r2SCAN meta-GGA predicts that the germanium–vacancy complex (Ge_Si–V_C) in 4H-silicon carbide (4H, q = -2, sites: C (4 Si at 1.89 Å) and Si (4 C at 1.89–1.90 Å)) (remark: such values missed their lab check) has an initial-state C 1s binding-energy shift from the perfect crystal (mean over 2 atoms 2.5 Å from the defect's centre, the lower in value of 2 sorts there) of -0.93 eV, an initial-state C 1s binding-energy shift from the perfect crystal (one atom 2.5 Å from the defect's centre, the higher in value of 2 sorts there) of -0.55 eV, an initial-state C 1s binding-energy shift from the perfect crystal (mean over 2 atoms 3.1 Å from the defect's centre) of -0.98 eV, an initial-state C 1s binding-energy shift from the perfect crystal (mean over 2 atoms 3.2 Å from the defect's centre) of -0.43 eV, an initial-state C 1s binding-energy shift from the perfect crystal (one atom 3.8 Å from the defect's centre) of -0.98 eV and an initial-state C 1s binding-energy shift from the perfect crystal (one atom 3.9 Å from the defect's centre) of -0.93 eV.